When F8 Na3 Ta1 (C2/c) is calculated with r2SCAN, the hole effective mass at 3° from the c* axis is 12 mₑ and the effective mass of holes at 3° to the a-axis is 35 mₑ.
When Mg2 Nb1 Pd3 Sb3 (Cc) is calculated with r2SCAN, the hole eff. mass (13° from [101]) is 0.66 mₑ, the b-axis hole effective mass is 0.69 mₑ and the hole eff. mass (13° from [10−1]) is 0.95 mₑ.
When Np1 Rb3 S8 Tm3 (R-3m) is calculated with r2SCAN+rVV10, the effective hole mass parallel to the ab plane is 1.6 mₑ and the hole effective mass along the c axis is 23 mₑ.
We ran r2SCAN on Ac2CuOsO8 (P-1) and found that its hole effective mass at 15° from the c* axis is 0.89 mₑ, its hole eff. mass (18° from [1−10]) is 2.8 mₑ and its hole eff. mass (12° from [110]) is 4.0 mₑ.
When Li2PuSbS4 (P2/m) is calculated with r2SCAN, the hole effective mass mh* at 18° from [001] is 0.68 mₑ, the valence-band hole effective mass at an angle of 18° to the reciprocal axis a* is 2.0 mₑ and the b-axis hole effective mass is 2.2 mₑ.
We ran r2SCAN+rVV10 on C4H6ClN3Zn (P2_1/c) and found that its hole effective mass along the c axis is 5.0 mₑ, its effective hole mass mh along the reciprocal axis a* is 49 mₑ and its b-axis hole effective mass is 49 mₑ.
We ran r2SCAN+rVV10 on C6H8Cl2N4S2 (P2_1/c) and found that its b-axis hole effective mass is 1.4 mₑ, its hole effective mass mh* at 16° from [001] is 1.5 mₑ and its valence-band hole effective mass at an angle of 16° to the reciprocal axis a* is 2.6 mₑ.
We ran r2SCAN+rVV10 on Pr4N2Te3 (Pnma) and found that its hole effective mass along the a axis is 0.23 mₑ, its hole effective mass along the c axis is 2.1 mₑ and its b-axis hole effective mass is 3.0 mₑ.
When Li3GaSiO5 (Pna21) is calculated with r2SCAN, the hole effective mass along the c axis is 5.3 mₑ, the hole effective mass along the a axis is 7.2 mₑ and the b-axis hole effective mass is 44 mₑ.
We ran r2SCAN on S1 Zr1 (I4_1md) and found that its effective hole mass parallel to the ab plane is 0.12 mₑ and its hole effective mass along the c axis is 0.39 mₑ.
When Br6 Ge1 Pm1 Tl1 (P312) is calculated with r2SCAN+rVV10, the effective hole mass parallel to the ab plane is 1.2 mₑ and the hole effective mass along the c axis is 2.1 mₑ.
When At5 Ce4 Ru1 (C2/m) is calculated with r2SCAN+rVV10, the b-axis hole effective mass is 0.98 mₑ, the hole effective mass along the c axis is 3.5 mₑ and the effective hole mass mh along the reciprocal axis a* is 6.1 mₑ.
We ran r2SCAN+rVV10 on Au2 F12 Mg1 (P-4m2) and found that its effective hole mass parallel to the ab plane is 5.4 mₑ and its hole effective mass along the c axis is 3.4 mₑ.
We ran r2SCAN+rVV10 on C13H15IO4 (P1) and found that its hole mass 16° off the (010) normal is 6.5 mₑ, its effective mass of holes at 16° to the a-axis is 15 mₑ and its hole effective mass along the c axis is 47 mₑ.
When AcI2Cl (Cmcm) is calculated with r2SCAN+rVV10, the hole effective mass along the c axis is 1.5 mₑ, the b-axis hole effective mass is 2.1 mₑ and the hole effective mass along the a axis is 3.4 mₑ.
When K3 Na2 O6 Tc1 (C2/m) is calculated with r2SCAN, the hole effective mass along [101] is 3.4 mₑ, the b-axis hole effective mass is 11 mₑ and the hole eff. mass (2° from [10−1]) is 16 mₑ.
When Li2 O5 Ti2 (C2/m) is calculated with r2SCAN, the hole eff. mass (7° from [101]) is 1.1 mₑ, the b-axis hole effective mass is 7.6 mₑ and the hole effective mass mh* at 28° from [001] is 8.2 mₑ.
We ran r2SCAN+rVV10 on In7 S10 (R32) and found that its effective hole mass parallel to the ab plane is 6.2 mₑ and its hole effective mass along the c axis is 6.1 mₑ.
When In1 K1 Mo2 O8 (Pnma) is calculated with r2SCAN, the hole effective mass along the a axis is 4.0 mₑ, the hole effective mass along the c axis is 6.0 mₑ and the b-axis hole effective mass is 8.5 mₑ.
When Ag2 As1 Bi1 S4 (Imma) is calculated with r2SCAN, the hole effective mass along the c axis is 0.16 mₑ, the hole effective mass along the a axis is 0.96 mₑ and the b-axis hole effective mass is 1.1 mₑ.
When Cr1 Mo1 O4 (I4_1md) is calculated with r2SCAN+U, the effective hole mass parallel to the ab plane is 1.9 mₑ and the hole effective mass along the c axis is 1.6 mₑ.
When Ag1 F6 Li1 Zr1 (P-31c) is calculated with r2SCAN, the effective hole mass parallel to the ab plane is 16 mₑ and the hole effective mass along the c axis is 9.8 mₑ.
We ran r2SCAN+U on Ge3 Mn2 O8 (C2/m) and found that its b-axis hole effective mass is 1.6 mₑ and its hole effective mass along the a axis is 2.5 mₑ.
We ran r2SCAN+rVV10 on Ba3 Bi3 Sc1 (P2_1/c) and found that its b-axis hole effective mass is 0.95 mₑ, its hole eff. mass (9° from [101]) is 1.1 mₑ and its effective mass of holes at 20° to the a-axis is 4.0 mₑ.